First-principles data

At the rSCAN level, gallium aluminum phosphide (Ga3AlP4) (P3m1) (-1% uniaxial strain along [0001]) shows a hole conductivity effective mass (directional harmonic mean) of 0.320 m_e, an E(ε) − E(0) of 1.226 meV atom⁻¹ and a uniaxial normal stress (compression negative) of -1.850 GPa.